Formula & Symmetry & Theory & Theoretical E$_{gap}$ [eV] \\
\hline
V$_{2}$Rh$_{3}$Pd & Cmmm & DFT-r2SCAN & 0.0 \\
Ca$_{3}$Pt$_{8}$As & R3m & DFT-r2SCAN & 0.0 \\